First-principles data

Task: estimate the r2SCAN result for a Rh-for-Ti substitution (RhTi) in tetragonal SrTiO3 (net charge -1 e) (remark: such values missed their lab check, which had only other elements).
Answer: initial-state Sr 3d binding-energy shift from the perfect crystal (mean over 8 atoms 3.4 Å from the defect's centre) 0.11 eV and initial-state Ti 2p binding-energy shift from the perfect crystal (mean over 3 atoms 3.9 Å from the defect's centre) -0.13 eV

Q: What does TASK give for Ti_Ga defect near the interface between amorphous HfO2 and the amorphous InGa3Zn2O8 beneath it (z = 0.5 Å into a-InGa3Zn2O8 (z = 0 at interface 2), bonding neighbors: 4 O) (remark: one site in one model; shallow levels aren't counted; includes a wider rearrangement of the stack)?
A: The stable charge across the gap of amorphous InGa3Zn2O8 is 1 e.